DFT results

## Bi<sub>2</sub>GeY<sub>4</sub> (I-42d, #122)
r²SCAN+rVV10 results
logarithmic volume derivative of the magnetic moment: 0.39
modulus of hydrostatic compression: 65.3 GPa

## BiLa<sub>2</sub>SbSc<sub>2</sub> (I4mm, #107)
r²SCAN+rVV10 results
logarithmic volume derivative of the magnetic moment: 0.44
modulus of hydrostatic compression: 62.0 GPa

## Nb<sub>3</sub>Ta<sub>2</sub>Ti<sub>3</sub> (Immm, #71)
DFT (r2SCAN) results
logarithmic volume derivative of the magnetic moment: 6.45
modulus of hydrostatic compression: 128 GPa

## La<sub>3</sub>O<sub>7</sub>Rh (Cmcm, #63)
DFT (r2SCAN) results
logarithmic volume derivative of the magnetic moment: 0.02
modulus of hydrostatic compression: 116 GPa

## BaCu<sub>4</sub>FeLa<sub>4</sub>O<sub>13</sub> (P4/m, #83)
r²SCAN+U results
logarithmic volume derivative of the magnetic moment: 0.17
modulus of hydrostatic compression: 143 GPa

## Cr2MnRu (P4mm)
DFT (r2SCAN) results
logarithmic volume derivative of the magnetic moment: 1.37
modulus of hydrostatic compression: 134 GPa

## Mn2RhPd9 (P4/mmm)
DFT (r2SCAN) results
logarithmic volume derivative of the magnetic moment: 0.52
modulus of hydrostatic compression: 173 GPa

## Sc<sub>2</sub>YZr (C2/m, #12)
DFT (r2SCAN) results
logarithmic volume derivative of the magnetic moment: 1.25
modulus of hydrostatic compression: 52.5 GPa

## Gd3InN (Pm-3m)
DFT (r2SCAN) results
logarithmic volume derivative of the magnetic moment: 0.11
modulus of hydrostatic compression: 85.5 GPa

## CoRhY<sub>2</sub>Zn (Imm2, #44)
DFT (r2SCAN) results
logarithmic volume derivative of the magnetic moment: 2.32
modulus of hydrostatic compression: 94.6 GPa

## alpha-As<sub>3</sub>V<sub>5</sub>
DFT (r2SCAN) results
logarithmic volume derivative of the magnetic moment: 7.65
modulus of hydrostatic compression: 115 GPa

## GaRh<sub>2</sub>V (I4/mmm, #139)
DFT (r2SCAN) results
logarithmic volume derivative of the magnetic moment: 3.64
modulus of hydrostatic compression: 227 GPa